* α-cristobalite SiO2(101) surface with 4.9 single silanol groups per nm², band of the bend of CH bonded to two C and Ru (mixed with the Si-O stretch of OH bonded to Ru and Si; the 5th highest in wavenumber of 5 such; 6 modes per cell) at the reacting site before the step O-Ru(C5H5)* + H2O + H2O → O-Ru(OH)* + CpH + H2O (earlier: RuCp2 binds at O-H and loses Cp as CpH), 1.6 nm² cell: r2SCAN+rVV10 (remark: such values missed their lab check in r2SCAN+rVV10) ω_harm (lowest mode of the band) 818 1/cm, upper end of the band's harmonic frequency range 903 1/cm